Relaxed structures from a DFT study of interstitial C near the interface of SiO2 on the polar faces of 4H-SiC (model 3)

They can include metastable forms and reference structures, such as a clean host or a free molecule. Learned potentials proposed many of the starting structures, and made any amorphous part.

A periodic cell (C92H8O62Si119, charge +2), relaxed in r2SCAN:
281
Lattice="11.0972 0 0 -0.4268 11.089 0 -0.2774 0.1456 26.3739" pbc="T T T"
C 4.125 4.507 0.599
C 3.269 7.494 0.588
C 0.035 0.06 0.736
C 8.028 0.795 0.665
C 5.028 1.532 0.69
C 1.958 2.191 0.741
C 10.127 3.018 0.72
C 7.134 3.772 0.67
C 1.153 5.227 0.736
C 5.505 9.652 0.669
C 9.296 5.972 0.785
C 6.31 6.716 0.75
C 0.33 8.178 0.783
C 8.505 8.992 0.813
C 2.411 10.416 0.83
Si 3.715 2.759 1.222
Si 9.769 1.269 1.262
Si 6.735 2.034 1.3
Si 0.725 3.503 1.323
Si 8.849 4.247 1.312
Si 5.851 4.989 1.297
Si 2.863 5.746 1.257
Si 8.028 7.21 1.33
Si 5.01 7.947 1.292
Si 4.185 10.891 1.27
Si -0.106 6.461 1.357
Si 2.024 8.665 1.367
Si 10.227 9.453 1.393
Si 7.17 10.191 1.362
Si 1.622 0.551 1.608
C 9.728 1.278 3.193
C 6.727 2.025 3.193
C 3.723 2.764 3.157
C 0.747 3.5 3.221
C 8.855 4.238 3.21
C 5.86 4.983 3.189
C 2.885 5.732 3.172
C -0.097 6.461 3.244
C 8.016 7.219 3.221
C 5.01 7.944 3.192
C 7.163 10.166 3.236
C 4.168 10.891 3.191
C 2.038 8.669 3.255
C 10.175 9.428 3.275
C 1.614 0.546 3.401
Si 6.3 0.301 3.837
Si 8.439 2.511 3.826
Si 5.438 3.258 3.808
Si 2.459 4.002 3.814
Si 10.565 4.737 3.848
Si 7.578 5.477 3.825
Si 4.585 6.217 3.82
Si 6.724 8.434 3.837
Si 3.743 9.171 3.848
Si 3.344 1.05 3.871
Si 0.31 1.794 3.893
Si 1.61 6.945 3.858
Si 9.726 7.698 3.865
Si 0.766 9.888 3.931
Si 8.878 10.655 3.861
C 6.303 0.294 5.739
C 8.439 2.51 5.734
C 5.446 3.254 5.717
C 2.465 3.996 5.727
C 10.574 4.736 5.75
C 7.582 5.474 5.73
C 4.591 6.215 5.725
C 6.726 8.427 5.738
C 3.331 1.043 5.766
C 0.322 1.785 5.78
C 1.614 6.948 5.758
C 9.722 7.693 5.764
C 3.743 9.172 5.751
C 0.762 9.899 5.811
C 8.87 10.646 5.762
Si 6.727 2.021 6.343
Si 8.866 4.24 6.347
Si 5.871 4.982 6.338
Si 1.612 0.55 6.388
Si 9.715 1.282 6.373
Si 3.745 2.77 6.355
Si 0.76 3.51 6.371
Si 2.891 5.717 6.359
Si -0.094 6.461 6.373
Si 8.011 7.198 6.356
Si 5.02 7.936 6.357
Si 2.043 8.668 6.392
Si 10.144 9.413 6.398
Si 7.158 10.148 6.362
Si 4.175 10.892 6.37
C 6.728 2.014 8.24
C 3.741 2.764 8.249
C 8.876 4.242 8.243
C 5.871 4.98 8.237
C 1.608 0.546 8.295
C 9.72 1.275 8.262
C 0.766 3.505 8.274
C 2.889 5.716 8.26
C -0.088 6.467 8.275
C 8.017 7.197 8.252
C 5.019 7.932 8.257
C 2.039 8.67 8.291
C 10.146 9.413 8.301
C 7.159 10.139 8.264
C 4.168 10.888 8.264
Si 7.162 3.748 8.834
Si 10.991 0.051 8.916
Si 8.015 0.778 8.864
Si 5.012 1.529 8.865
Si 2.048 2.273 8.899
Si 10.15 2.996 8.867
Si 4.162 4.481 8.871
Si 1.185 5.232 8.893
Si 9.302 5.973 8.872
Si 6.312 6.707 8.86
Si 3.316 7.435 8.893
Si 0.332 8.187 8.924
Si 8.442 8.91 8.909
Si 5.447 9.656 8.882
Si 2.465 10.397 8.899
C 7.169 3.749 10.715
C 8.013 0.766 10.755
C 5.006 1.527 10.765
C 2.056 2.269 10.826
C 10.153 2.984 10.767
C 4.156 4.479 10.777
C 1.182 5.229 10.809
C 9.319 5.974 10.775
C 6.319 6.71 10.751
C 3.312 7.429 10.803
C 8.448 8.897 10.835
C 5.441 9.654 10.787
C 2.462 10.396 10.807
C -0.54 11.141 10.847
C 0.338 8.197 10.861
Si 6.731 2.016 11.292
Si 8.884 4.24 11.312
Si 5.879 4.982 11.307
Si 1.611 0.538 11.413
Si 9.679 1.284 11.433
Si 3.774 2.767 11.446
Si 0.753 3.494 11.377
Si 2.888 5.708 11.426
Si -0.083 6.466 11.44
Si 8.02 7.154 11.43
Si 5.027 7.918 11.382
Si 2.062 8.678 11.446
Si 7.155 10.135 11.393
Si 4.167 10.894 11.403
Si 10.139 9.419 11.49
C 6.729 1.997 13.114
C 5.864 4.987 13.137
C 8.92 4.251 13.167
C 1.608 0.544 13.318
C 0.747 3.486 13.289
C 5.03 7.89 13.27
C 7.138 10.114 13.282
C 4.171 10.903 13.328
C 9.64 1.296 13.416
C 2.889 5.702 13.368
C -0.053 6.469 13.406
C 8.023 7.108 13.374
C 2.096 8.694 13.376
C 3.805 2.777 13.461
C 10.141 9.432 13.471
Si 6.323 0.338 13.798
Si 0.286 1.744 13.832
Si 10.555 4.736 13.791
Si 3.323 1.04 13.944
Si 8.288 2.647 13.891
Si 5.664 3.304 13.903
Si 2.459 3.98 13.939
Si 7.536 5.276 13.895
Si 4.64 6.151 13.859
Si 6.735 8.355 13.855
Si 1.677 6.988 14.008
Si 9.705 7.662 14.018
Si 3.852 9.16 13.957
Si 0.802 9.91 13.96
Si 8.773 10.645 14.019
C 7.179 3.738 15.136
O 6.441 0.562 15.418
O 0.341 1.862 15.528
O 4.777 5.941 15.481
H 9.701 7.6 15.507
O 6.665 8.251 15.483
O 3.16 0.951 15.626
O 2.117 3.893 15.606
O 10.556 4.487 15.606
O 1.83 7.198 15.645
O 4.177 9.18 15.616
O 1.048 9.987 15.647
O 8.461 10.671 15.665
Si 0.698 3.319 16.078
H 7.156 3.726 16.222
Si 5.514 8.751 16.506
Si 1.944 10.988 16.521
Si 7.099 11.096 16.483
Si 4.653 6.048 17.082
Si 1.867 6.834 17.218
Si 10.521 4.937 17.311
O 6.272 9.947 17.297
C 0.706 0.489 17.47
O 7.925 1.183 17.497
O 3.118 5.887 17.538
O 0.499 6.057 17.458
O 5.143 7.542 17.509
O 0.191 3.509 17.613
O 5.465 4.867 17.791
O 2.707 10.644 17.855
O 10.847 0.483 18.048
O 9.267 5.506 18.1
O 1.808 7.955 18.382
Si 7.582 1.684 18.983
O 7.018 3.196 18.963
Si 5.712 4.119 19.204
O 10.504 7.691 19.438
Si 9.602 6.332 19.538
Si 2.59 10.574 19.5
O 4.46 3.191 19.64
O 6.506 0.707 19.709
Si 0.912 8.257 19.73
O 8.974 1.664 19.807
O 1.146 9.88 19.834
O 3.837 9.662 19.943
O 3.017 1.004 20.05
O 8.162 6.741 20.076
O 5.991 5.236 20.329
O 10.434 5.2 20.357
O 5.854 7.887 20.518
Si 3.83 2.224 20.789
Si 6.74 6.575 20.834
Si 4.781 8.96 21.078
O 1.377 7.655 21.154
Si 6.265 0.629 21.33
Si 9.035 1.728 21.423
O 4.983 1.539 21.688
O 2.892 3.088 21.757
O 9.412 3.226 21.846
Si 10.351 4.531 21.846
O 5.592 10.182 21.773
O 10.101 0.674 22.001
O 7.575 1.295 21.998
O 2.784 5.727 22.091
O 3.8 8.165 22.062
Si 2.464 7.299 22.32
O 7.056 6.391 22.406
O 0.683 4.188 22.474
Si 2.287 4.289 22.651
O 9.615 5.64 22.729
O 8.732 9.645 23.251
Si 8.236 6.014 23.447
Si 9.492 11.066 23.45
O 1.995 7.621 23.865
O -0.13 11.035 24.102
O 2.714 4.207 24.217
O 8.642 7.29 24.325
Si 8.042 8.758 24.422
O 9.017 0.851 24.453
O 7.811 4.883 24.484
O 6.435 8.629 24.505
O 5.297 4.185 24.593
O 7.11 2.43 24.659
O 4.061 6.431 24.746
O 3.945 9.131 24.683
O 5.952 11.11 24.655
Si 3.928 4.849 25.112
Si 3.155 7.754 25.06
Si 7.581 0.999 25.189
Si 6.763 3.885 25.193
Si 5.375 9.685 25.189
Si 0.823 0.399 25.555
O 1.366 1.972 25.694
O 8.525 9.461 25.786
O 1.742 10.548 25.778
H 4.758 1.66 25.964
H 9.883 3.187 25.995
H 0.823 5.367 26.011
H 6.049 6.861 26.028
H 9.058 6.13 26.07
H 0.053 8.335 26.058

A periodic cell (C92H8O62Si119, charge +2), relaxed in r2SCAN:
281
Lattice="11.0972 0 0 -0.4268 11.089 0 -0.2774 0.1456 26.3739" pbc="T T T"
C 4.122 4.503 0.584
C 3.266 7.496 0.572
C 0.028 0.053 0.73
C 8.024 0.79 0.654
C 5.024 1.532 0.675
C 1.958 2.173 0.715
C 10.124 3.012 0.711
C 7.133 3.768 0.661
C 1.152 5.22 0.722
C 6.305 6.713 0.741
C 5.503 9.65 0.659
C 9.291 5.969 0.776
C 0.325 8.176 0.768
C 8.501 8.983 0.795
C 2.412 10.426 0.81
Si 3.715 2.765 1.214
Si 2.861 5.747 1.247
Si 9.753 1.267 1.261
Si 6.732 2.034 1.289
Si 0.709 3.506 1.323
Si 8.838 4.248 1.307
Si 5.846 4.987 1.286
Si 8.017 7.207 1.325
Si 5.004 7.948 1.284
Si 4.189 10.893 1.266
Si -0.116 6.459 1.35
Si 2.014 8.658 1.36
Si 10.213 9.446 1.39
Si 7.163 10.19 1.352
Si 1.598 0.545 1.612
C 3.713 2.763 3.144
C 9.721 1.277 3.185
C 6.719 2.023 3.182
C 0.742 3.498 3.21
C 8.849 4.238 3.201
C 5.852 4.982 3.178
C 2.877 5.734 3.16
C -0.103 6.461 3.233
C 8.008 7.218 3.212
C 5.002 7.944 3.182
C 2.031 8.673 3.242
C 7.158 10.164 3.225
C 4.161 10.892 3.182
C 10.168 9.427 3.266
C 1.605 0.546 3.396
Si 6.291 0.302 3.834
Si 8.427 2.512 3.825
Si 5.428 3.26 3.805
Si 2.452 4.006 3.814
Si 10.553 4.741 3.848
Si 7.566 5.478 3.825
Si 4.576 6.22 3.817
Si 6.712 8.435 3.836
Si 3.736 9.173 3.846
Si 3.337 1.052 3.871
Si 0.297 1.797 3.897
Si 1.601 6.947 3.857
Si 9.713 7.698 3.866
Si 0.754 9.888 3.935
Si 8.866 10.655 3.862
C 6.291 0.295 5.728
C 8.426 2.513 5.723
C 5.432 3.257 5.706
C 2.453 4.001 5.719
C 10.564 4.74 5.74
C 7.569 5.476 5.721
C 4.578 6.218 5.715
C 1.602 6.953 5.748
C 6.713 8.429 5.73
C 3.731 9.175 5.742
C 3.319 1.047 5.758
C 0.31 1.789 5.774
C 9.71 7.696 5.756
C 0.75 9.903 5.806
C 8.858 10.649 5.753
Si 6.714 2.021 6.343
Si 8.855 4.243 6.349
Si 5.857 4.984 6.34
Si 1.602 0.554 6.398
Si 9.703 1.285 6.377
Si 3.733 2.773 6.361
Si 0.75 3.514 6.378
Si 2.88 5.721 6.364
Si -0.103 6.465 6.379
Si 7.998 7.201 6.36
Si 5.006 7.937 6.362
Si 2.034 8.671 6.399
Si 10.134 9.415 6.405
Si 7.146 10.149 6.365
Si 4.163 10.895 6.374
C 6.708 2.02 8.226
C 3.721 2.773 8.244
C 8.859 4.249 8.231
C 5.85 4.987 8.226
C 8.001 7.205 8.243
C 1.592 0.557 8.291
C 9.703 1.282 8.252
C 0.749 3.514 8.267
C 2.871 5.725 8.255
C -0.103 6.476 8.268
C 4.999 7.937 8.251
C 2.024 8.678 8.287
C 10.13 9.422 8.294
C 7.143 10.143 8.254
C 4.15 10.895 8.257
Si 7.143 3.753 8.832
Si 10.976 0.059 8.927
Si 7.997 0.783 8.865
Si 4.992 1.536 8.871
Si 2.029 2.283 8.917
Si 10.135 3.003 8.873
Si 4.142 4.488 8.882
Si 1.169 5.239 8.906
Si 9.287 5.981 8.877
Si 6.296 6.713 8.865
Si 3.297 7.439 8.911
Si 0.318 8.197 8.935
Si 8.429 8.916 8.917
Si 5.431 9.66 8.885
Si 2.447 10.404 8.911
C 7.988 0.774 10.74
C 7.142 3.757 10.694
C 6.3 6.718 10.743
C 10.964 0.068 10.838
C 4.977 1.538 10.758
C 2.026 2.29 10.83
C 10.131 2.995 10.755
C 4.13 4.49 10.775
C 1.159 5.243 10.806
C 9.3 5.987 10.761
C 3.286 7.435 10.815
C 8.434 8.908 10.829
C 5.422 9.658 10.774
C 2.439 10.41 10.805
C 0.319 8.214 10.851
Si 6.704 2.027 11.291
Si 8.858 4.251 11.307
Si 5.856 4.99 11.309
Si 1.587 0.559 11.437
Si 9.652 1.298 11.438
Si 0.72 3.521 11.415
Si 8.003 7.163 11.438
Si 5.004 7.924 11.391
Si 7.134 10.143 11.394
Si 4.147 10.901 11.404
Si 3.743 2.784 11.47
Si 2.857 5.709 11.461
Si -0.104 6.485 11.455
Si 2.035 8.697 11.472
Si 10.126 9.439 11.505
C 6.697 2.005 13.102
C 8.881 4.261 13.125
C 5.837 4.994 13.125
C 1.583 0.58 13.325
C 0.688 3.527 13.308
C 5.009 7.89 13.265
C 7.118 10.118 13.268
C 4.159 10.902 13.303
C 9.602 1.31 13.381
C 2.853 5.691 13.409
C -0.077 6.5 13.372
C 8.007 7.117 13.367
C 2.07 8.718 13.394
C 3.769 2.791 13.464
C 10.13 9.461 13.463
Si 6.303 0.344 13.789
Si 3.318 1.042 13.94
Si 0.236 1.795 13.852
Si 8.262 2.668 13.873
Si 5.633 3.313 13.903
Si 10.479 4.784 13.873
Si 7.515 5.276 13.887
Si 4.614 6.149 13.866
Si 6.717 8.36 13.855
Si 2.379 3.955 14.019
Si 1.641 7.003 14.019
Si 9.696 7.69 14.015
Si 3.832 9.167 13.962
Si 0.784 9.96 14.019
Si 8.755 10.663 14.008
C 7.147 3.745 15.118
O 6.428 0.562 15.404
O 0.18 1.856 15.492
O 10.126 4.896 15.492
O 4.811 5.939 15.477
H 9.693 7.672 15.497
O 6.658 8.253 15.478
O 3.274 0.912 15.593
O 1.812 7.209 15.647
O 4.182 9.171 15.601
O 8.438 10.665 15.64
O 2.038 3.756 15.681
O 1.029 10.089 15.685
H 7.151 3.741 16.203
Si 0.959 2.844 16.503
Si 5.506 8.75 16.506
Si 7.091 11.095 16.469
Si 1.973 11.066 16.574
Si 10.411 5.019 17.078
Si 4.67 6.04 17.079
Si 1.858 6.779 17.209
O 6.264 9.951 17.289
O 0.524 5.972 17.441
O 7.918 1.187 17.47
O -0.109 3.552 17.474
O 3.132 5.842 17.492
O 5.142 7.538 17.508
C 1.36 1.291 17.574
O 5.495 4.867 17.793
O 2.804 10.522 17.826
O 9.255 5.623 18.026
O 1.848 7.882 18.39
O 0.776 1.105 18.589
Si 7.62 1.674 18.963
O 7.063 3.19 18.971
Si 5.755 4.112 19.198
O 10.539 7.696 19.437
Si 9.635 6.334 19.471
Si 2.672 10.51 19.462
O 4.504 3.18 19.637
O 6.549 0.7 19.708
Si 0.956 8.221 19.72
O 9.019 1.623 19.774
O 3.925 9.6 19.912
O 1.25 9.821 19.873
O 3.165 0.931 20.053
O 8.219 6.735 20.101
O 6.033 5.223 20.33
O 10.441 5.194 20.316
O 5.915 7.87 20.552
Si 3.906 2.188 20.781
Si 6.798 6.552 20.829
O 1.406 7.58 21.146
Si 4.831 8.94 21.078
Si 6.321 0.617 21.325
Si 9.094 1.706 21.38
O 5.076 1.568 21.712
O 2.941 3.04 21.749
O 9.468 3.201 21.816
Si 10.389 4.522 21.789
O 5.62 10.177 21.785
O 10.156 0.661 21.995
O 7.651 1.253 21.994
O 2.876 5.698 22.095
O 3.834 8.159 22.071
Si 2.509 7.268 22.29
O 0.733 4.19 22.413
O 7.093 6.35 22.413
Si 2.333 4.261 22.608
O 9.667 5.591 22.743
O 8.726 9.637 23.242
Si 8.284 5.987 23.432
Si 9.498 11.052 23.424
O 2.02 7.588 23.845
O -0.13 10.995 24.105
O 2.728 4.185 24.199
O 8.672 7.275 24.314
Si 8.052 8.735 24.404
O 9.044 0.832 24.461
O 7.845 4.881 24.503
O 6.444 8.609 24.515
O 5.313 4.175 24.588
O 5.967 11.1 24.65
O 7.129 2.424 24.654
O 3.947 9.13 24.683
O 4.09 6.423 24.756
Si 3.167 7.739 25.03
Si 3.935 4.836 25.084
Si 7.597 0.99 25.168
Si 6.782 3.883 25.175
Si 5.383 9.676 25.171
Si 0.799 0.386 25.545
O 1.375 1.96 25.698
O 8.533 9.44 25.777
O 1.757 10.584 25.782
H 4.756 1.658 25.95
H 9.878 3.183 25.986
H 0.82 5.357 25.996
H 6.046 6.859 26.019
H 0.043 8.331 26.044
H 9.046 6.13 26.061

A periodic cell (C92H8O62Si119, charge +2), relaxed in r2SCAN:
281
Lattice="11.0972 0 0 -0.4268 11.089 0 -0.2774 0.1456 26.3739" pbc="T T T"
C 4.125 4.501 0.608
C 3.274 7.486 0.569
C 0.039 0.054 0.734
C 8.031 0.792 0.659
C 5.029 1.527 0.688
C 1.961 2.186 0.742
C 10.129 3.012 0.717
C 7.132 3.767 0.664
C 1.154 5.221 0.735
C 6.313 6.71 0.748
C 5.508 9.648 0.661
C 9.297 5.964 0.784
C 0.33 8.171 0.78
C 8.51 8.99 0.813
C 2.415 10.41 0.827
Si 3.716 2.752 1.225
Si 9.772 1.263 1.26
Si 6.737 2.029 1.296
Si 0.726 3.497 1.321
Si 8.847 4.24 1.308
Si 5.852 4.984 1.298
Si 2.864 5.742 1.254
Si 8.03 7.205 1.326
Si 5.013 7.942 1.283
Si 4.188 10.885 1.266
Si -0.106 6.454 1.355
Si 2.027 8.657 1.356
Si 10.23 9.447 1.393
Si 7.172 10.187 1.357
Si 1.625 0.544 1.606
C 9.728 1.272 3.191
C 6.727 2.018 3.19
C 3.723 2.757 3.158
C 0.745 3.494 3.219
C 8.853 4.231 3.207
C 5.86 4.977 3.189
C 2.883 5.727 3.17
C -0.099 6.454 3.243
C 8.016 7.213 3.219
C 5.009 7.937 3.186
C 2.038 8.66 3.249
C 7.163 10.161 3.232
C 4.168 10.884 3.188
C 10.175 9.421 3.275
C 1.613 0.539 3.399
Si 6.3 0.294 3.834
Si 8.439 2.504 3.824
Si 5.437 3.251 3.807
Si 2.457 3.995 3.812
Si 10.563 4.73 3.846
Si 7.577 5.471 3.824
Si 4.583 6.211 3.816
Si 6.723 8.428 3.832
Si 3.742 9.164 3.843
Si 3.343 1.042 3.869
Si 0.309 1.788 3.891
Si 1.608 6.938 3.855
Si 9.725 7.691 3.865
Si 0.766 9.881 3.928
Si 8.878 10.648 3.858
C 6.302 0.286 5.736
C 8.437 2.503 5.733
C 5.444 3.246 5.717
C 2.46 3.988 5.724
C 10.57 4.728 5.749
C 7.579 5.467 5.73
C 4.587 6.207 5.722
C 6.723 8.42 5.736
C 3.739 9.163 5.747
C 3.328 1.034 5.763
C 0.318 1.778 5.778
C 1.608 6.939 5.755
C 9.718 7.686 5.765
C 0.759 9.891 5.808
C 8.868 10.64 5.76
Si 6.726 2.012 6.34
Si 8.863 4.233 6.349
Si 5.867 4.975 6.335
Si 1.608 0.543 6.385
Si 9.712 1.275 6.373
Si 3.741 2.762 6.352
Si 0.755 3.502 6.371
Si 2.885 5.708 6.355
Si -0.099 6.452 6.373
Si 8.007 7.19 6.357
Si 5.017 7.926 6.351
Si 2.038 8.658 6.387
Si 10.141 9.406 6.397
Si 7.157 10.141 6.359
Si 4.172 10.883 6.364
C 6.726 2.005 8.238
C 3.734 2.755 8.245
C 8.871 4.234 8.248
C 5.865 4.973 8.235
C 5.015 7.921 8.25
C 1.6 0.54 8.292
C 9.716 1.267 8.263
C 0.758 3.496 8.275
C 2.88 5.705 8.257
C -0.096 6.456 8.277
C 8.012 7.189 8.256
C 2.03 8.659 8.286
C 10.14 9.406 8.301
C 7.159 10.131 8.264
C 4.165 10.878 8.258
Si 7.155 3.739 8.834
Si 8.015 0.771 8.868
Si 5.008 1.523 8.853
Si 2.039 2.266 8.901
Si 10.144 2.986 8.874
Si 4.156 4.472 8.865
Si 1.175 5.221 8.898
Si 9.294 5.965 8.881
Si 6.307 6.698 8.861
Si 3.31 7.423 8.881
Si 0.32 8.176 8.922
Si 8.44 8.9 8.913
Si 5.447 9.643 8.868
Si 2.456 10.389 8.885
Si 10.557 11.132 8.921
C 7.157 3.739 10.711
C 8.015 0.759 10.766
C 5.002 1.52 10.751
C 2.042 2.263 10.827
C 10.143 2.973 10.774
C 4.148 4.469 10.768
C 1.169 5.217 10.816
C 9.304 5.967 10.789
C 6.31 6.701 10.761
C 3.303 7.416 10.789
C 8.447 8.886 10.846
C 5.444 9.636 10.771
C 2.452 10.387 10.787
C 0.319 8.181 10.856
C 10.55 11.132 10.855
Si 6.727 2.008 11.291
Si 8.87 4.229 11.32
Si 5.869 4.968 11.308
Si 4.167 10.879 11.347
Si 1.602 0.53 11.415
Si 3.763 2.758 11.431
Si 0.734 3.485 11.406
Si 2.878 5.693 11.415
Si 5.012 7.906 11.365
Si 2.041 8.664 11.404
Si 7.157 10.126 11.389
Si 9.683 1.28 11.463
Si -0.096 6.451 11.463
Si 8.01 7.148 11.452
Si 10.137 9.412 11.507
C 6.721 1.984 13.115
C 5.849 4.978 13.137
C 8.893 4.239 13.152
C 1.61 0.532 13.316
C 0.717 3.477 13.314
C 5 7.878 13.288
C 2.064 8.671 13.319
C 7.139 10.106 13.278
C 4.181 10.878 13.254
C 3.792 2.766 13.444
C 2.882 5.684 13.354
C -0.071 6.451 13.421
C 7.995 7.11 13.424
C 9.651 1.295 13.479
C 10.142 9.429 13.504
Si 6.322 0.322 13.771
Si 3.788 9.156 13.799
Si 3.341 1.015 13.874
Si 0.315 1.747 13.915
Si 8.281 2.647 13.904
Si 5.65 3.29 13.9
Si 2.422 3.966 13.909
Si 10.504 4.713 13.896
Si 7.524 5.254 13.904
Si 4.622 6.119 13.872
Si 6.703 8.371 13.861
Si 1.666 6.963 13.986
Si 9.703 7.655 14.05
Si 0.814 9.906 13.986
Si 8.769 10.639 14.05
C 7.146 3.721 15.138
O 6.375 0.497 15.405
O 3.378 0.775 15.53
O 10.205 4.619 15.547
O 4.792 5.92 15.504
H 9.696 7.62 15.537
O 6.465 8.351 15.486
O 0.522 1.759 15.595
O 2.131 3.918 15.585
O 1.959 7.2 15.605
O 1.241 9.92 15.626
O 3.934 9.372 15.727
O 8.394 10.63 15.689
H 7.147 3.719 16.225
Si 2.638 10.44 16.247
Si 1.197 2.917 16.437
Si 7.049 11.101 16.491
Si 5.407 8.815 16.588
Si 10.511 4.886 17.111
Si 4.607 6.025 17.101
Si 1.857 6.774 17.164
C 2.877 2.37 17.295
O 0.467 6.049 17.284
O 6.172 9.997 17.36
O 7.841 1.211 17.481
O 3.964 2.4 17.546
O 3.072 5.769 17.514
O 4.955 7.582 17.499
O 0.247 3.519 17.566
O 2.722 10.676 17.808
O 5.455 4.928 17.896
O 9.346 5.399 18.093
O 1.861 7.902 18.322
Si 7.557 1.69 18.988
O 7.01 3.21 18.994
Si 5.747 4.165 19.306
O 10.576 7.626 19.373
Si 2.604 10.575 19.448
Si 9.674 6.263 19.481
O 6.464 0.732 19.718
Si 0.962 8.227 19.671
O 8.963 1.614 19.781
O 4.501 3.274 19.837
O 1.184 9.851 19.779
O 3.854 9.658 19.908
O 3.08 1.014 20.008
O 8.238 6.73 20.014
O 10.481 5.187 20.391
O 6.078 5.272 20.412
O 5.926 7.923 20.415
Si 6.835 6.642 20.806
Si 3.844 2.199 20.872
Si 4.813 8.937 21.021
O 1.445 7.631 21.096
Si 6.267 0.602 21.344
Si 9.043 1.698 21.397
O 4.977 1.478 21.761
O 2.852 2.998 21.84
O 9.399 3.203 21.808
O 5.608 10.146 21.756
Si 10.345 4.502 21.858
O 10.118 0.662 21.988
O 7.589 1.26 21.99
O 3.875 8.071 21.991
O 2.774 5.66 22.077
Si 2.509 7.25 22.271
O 7.139 6.555 22.387
O 0.66 4.14 22.516
Si 2.26 4.247 22.685
O 9.607 5.586 22.766
O 8.754 9.638 23.248
Si 9.511 11.061 23.439
Si 8.246 6.055 23.454
O 2.048 7.602 23.813
O -0.112 11.034 24.094
O 2.678 4.21 24.253
O 9.036 0.84 24.448
O 8.705 7.299 24.355
Si 8.075 8.76 24.43
O 7.703 4.954 24.466
O 6.469 8.627 24.517
O 7.171 2.447 24.649
O 5.253 4.095 24.605
O 5.965 11.115 24.648
O 4.091 6.403 24.743
O 3.977 9.111 24.657
Si 3.183 7.734 25.032
Si 3.918 4.826 25.124
Si 7.6 1.001 25.181
Si 6.744 3.881 25.186
Si 5.395 9.683 25.18
Si 0.83 0.393 25.552
O 1.372 1.966 25.695
O 8.542 9.475 25.792
O 1.749 10.542 25.775
H 4.757 1.656 25.963
H 9.884 3.18 25.992
H 0.822 5.361 26.009
H 6.055 6.85 26.027
H 9.059 6.123 26.07
H 0.049 8.327 26.055
